{"compound": "TiAu₂Al", "space_group": "Fm-3m, no. 225", "system": "(110)-oriented surface, 9.0 Å film", "method": "MACE-MPA-0 (machine-learned potential)", "surface energy γ [J/m²]": 1.0}
{"compound": "Pb₄SnTe₅", "space_group": "I4/mmm, no. 139", "system": "(100)-oriented surface, 4.5 Å film", "method": "DFT (PBEsol)", "calculated E_gap [eV]": 0.8, "experiment": "Pb0.8Sn0.2Te (alloy, Fm-3m): band gap = 0.21 eV (300 K, p-type, near-surface region, from extrapolation of capacitance curve, electrolyte capacitance-voltage)"}
{"compound": "Ru₂B₃", "space_group": "P6₃/mmc, no. 194", "system": "tantalum-for-ruthenium substitution (Ta_Ru), 1 in 16", "method": "AM05", "density of states N(E) averaged over approximately E_F ± 0.4 eV [states/eV per atom]": 0.242}
{"compound": "Sn4Se5", "space_group": "I4/m", "method": "MACE-MPA-0 (machine-learned potential)", "G_VRH [GPa]": 16.86, "E_Hill [GPa]": 43.80, "C11 [GPa]": 66.50, "C12 [GPa]": 19.28, "C13 [GPa]": 17.53, "C33 [GPa]": 87.21}